Task: estimate the r²SCAN result for Eu2BN2Cl (R-3m).
Answer: cell volume per atom 20 A^3/atom